DFT results

rhombohedral Al4B6O15 [R3, rhombohedral], at 600 K by DFT-r2SCAN -> frequency below which heat is carried (50%) 87 cm-1, frequency below which heat is carried (90%) 228 cm-1
monoclinic Hg2Ge2AsP3 [C2, monoclinic], at 600 K by DFT-r2SCAN -> frequency below which heat is carried (50%) 26 cm-1, frequency below which heat is carried (90%) 122 cm-1
monoclinic scandium orthoniobate (ScNbO4) [C2/m, monoclinic], at 600 K by DFT-r2SCAN -> frequency below which heat is carried (50%) 77 cm-1, frequency below which heat is carried (90%) 364 cm-1
triclinic ZnVSiO5 [P-1, triclinic], at 300 K by r2SCAN+U -> frequency below which heat is carried (50%) 73 cm-1, frequency below which heat is carried (90%) 316 cm-1
monoclinic Ca2SnO2S2 [C2/m, monoclinic], at 600 K by DFT-r2SCAN -> frequency below which heat is carried (50%) 62 cm-1, frequency below which heat is carried (90%) 269 cm-1
orthorhombic Al5As2PSe3 [Pmm2, orthorhombic], at 600 K by DFT-r2SCAN -> frequency below which heat is carried (50%) 54 cm-1, frequency below which heat is carried (90%) 135 cm-1
orthorhombic Gd2GeB2O8 [Pbcn, orthorhombic], at 300 K by DFT-r2SCAN -> frequency below which heat is carried (50%) 58 cm-1, frequency below which heat is carried (90%) 253 cm-1
rhombohedral MgCdSeS [R3m, rhombohedral], at 300 K by r2SCAN+rVV10 -> frequency below which heat is carried (50%) 51 cm-1, frequency below which heat is carried (90%) 143 cm-1
orthorhombic disodium selenate (Na2SeO4) [Fddd, orthorhombic], at 300 K by DFT-r2SCAN -> frequency below which heat is carried (50%) 55 cm-1, frequency below which heat is carried (90%) 158 cm-1
monoclinic Mn2VSe4 [C2/m, monoclinic], at 300 K by DFT-r2SCAN -> frequency below which heat is carried (50%) 53 cm-1, frequency below which heat is carried (90%) 133 cm-1
GdMoN3 [C2/c], at 300 K by DFT-r2SCAN -> frequency below which heat is carried (50%) 48 cm-1, frequency below which heat is carried (90%) 155 cm-1
orthorhombic Ge3O4 [Pbam, orthorhombic], at 300 K by DFT-r2SCAN -> frequency below which heat is carried (50%) 69 cm-1, frequency below which heat is carried (90%) 190 cm-1
edgarbaileyite (Hg6Si2O7), at 300 K by DFT-r2SCAN -> frequency below which heat is carried (50%) 34 cm-1, frequency below which heat is carried (90%) 174 cm-1
orthorhombic dichromium pentoxide (Cr2O5) [Pmmn, orthorhombic], at 600 K by r2SCAN+U+rVV10 -> frequency below which heat is carried (50%) 80 cm-1, frequency below which heat is carried (90%) 558 cm-1
tetragonal Be2SeS [P-4m2, tetragonal], at 600 K by DFT-r2SCAN -> frequency below which heat is carried (50%) 93 cm-1, frequency below which heat is carried (90%) 208 cm-1
trigonal Mg2Ga2Se2S3 [P-3m1, trigonal], at 600 K by r2SCAN+rVV10 -> frequency below which heat is carried (50%) 65 cm-1, frequency below which heat is carried (90%) 132 cm-1